Calculated properties

PBE+U gives NiRhF₅ (No. 63) an energy of formation of -1.94 eV/atom. DFT-PBE predicts that fluorite-type CoSi2 (Fm-3m) (+0.75% biaxial strain in the (001) plane) has a lowest optical phonon at the zone centre (negative if imaginary) of 315.6 cm⁻¹. DFT-PBE predicts that RbAu₃Se₂ (No. 164) (+0.75% uniaxial strain along [0001]) has a mean transverse strain of -0.216 %. PBE+U gives hafnium titanate (No. 119) (+2% biaxial strain in the (001) plane) a calculated band gap of 2.39 eV. In the lab, HfTiO4 (orthorhombic, Pbcn) shows an optical gap of 3.42 eV (film, annealed, indirect allowed transition, XPS Hf:Ti 0.38:0.62, optical absorption). DFT (r2SCAN) predicts that Sn₂CGe (No. 115) has a lattice constant a of 3.930 Å, a lattice constant c of 5.663 Å, a density of 6.113 g/cm³, a mean distance to the nearest neighbour of 2.362 Å, a shortest distance from Ge to its first shell of neighbours of 2.564 Å and a longest distance from Ge to its first shell of neighbours of 2.564 Å. DFT-PBEsol gives famatinite-type Ga₃AlAs₄ a lattice constant a of 5.689 Å, a lattice constant c of 11.38 Å, a density of 4.832 g/cm³, a mean distance to the nearest neighbour of 2.461 Å, a shortest distance from As to its first shell of neighbours of 2.459 Å and a longest distance from As to its first shell of neighbours of 2.465 Å. DFT-PBE gives MgCdTe₂ (No. 160) an energy of formation of -0.67 eV/atom. PET-OMAD-S (machine-learned potential) gives AuAg₄ (No. 166) a shear modulus (Hill average) of 39.05 GPa, a Young's modulus (Hill average) of 106.0 GPa, an elastic constant C11 of 184.1 GPa, an elastic constant C12 of 100.1 GPa, an elastic constant C13 of 87.05 GPa and an elastic constant C33 of 193.5 GPa. non-SCC DFTB (tight binding) gives alpha-cristobalite silicon dioxide (No. 92) an energy relative to the P6222 structure of -1.74 meV/atom. PET-OMat-S (machine-learned potential) predicts that Sc3SnC (Pm-3m) has a volume of 18.7 Å³/atom. LDA+U predicts that CrAlO₂Cl₂ (No. 25) (+3% uniaxial strain along [010], other dimensions held) (remark: doubtful) has a hole mass (harmonic mean over directions) of 1.302 m_e. DFT-PBEsol predicts that Ni₂NH (No. 115) (at 8 GPa) (remark: doubtful) has a density of states within about 0.2 eV of the Fermi level of 0.219 states/eV per atom. PBE+SOC gives rock salt hafnium monocarbide (No. 225) (-3% biaxial strain in the (110) plane) a density of states within about 0.2 eV of the Fermi level of 0.134 states/eV per atom. PET-OMAD-S (machine-learned potential) predicts that Pb₂HfTaO₆ (No. 123) has a volume of 13.5 Å³/atom. DFT (LDA) predicts that manganese dichloride (No. 12) (-2.4% biaxial strain in the (001) plane) has a calculated band gap of 1.54 eV. DFT-PBEsol predicts that InPbI₃ (No. 63) has an energy of formation of -0.72 eV/atom. DFT-PBE gives WSeTe (No. 164) (remark: doubtful: it includes the strain energy of another functional's geometry) an energy of formation of -0.20 eV/atom. DFT (LDA) gives YHF (No. 216) (on the lattice of ScHF) a density of states within about 0.2 eV of the Fermi level of 0.327 states/eV per atom and a mean Fermi velocity of 5.162 10⁵ m/s. DFT-PBE predicts that Pt2GeSi (Pmc21) has a volume of 16.2 Å³/atom. LAK gives LaBi2FeO6 (R3) (remark: doubtful) a mean electron mass of 4.19 m_e. DFT-PBEsol gives Sr₂ZrRuO₆ (No. 123) (-1.5% uniaxial strain along [001], other dimensions held) a calculated band gap of 0.00 eV. DFT (LDA) predicts that Ti₂Se₃Te (No. 156) (+1% biaxial strain in the (0001) plane) has a volume of 22.3 Å³/atom. DFT-PBE gives Li₂NbBiO₆ (No. 148) (+1.5% biaxial strain in the (0001) plane) (remark: without LO-TO splitting) a top optical phonon of 710 cm-1. DFT-PBEsol gives TaCrN₂ (No. 187) (on the lattice of TaVN2) a net moment of 0.19 μB/atom.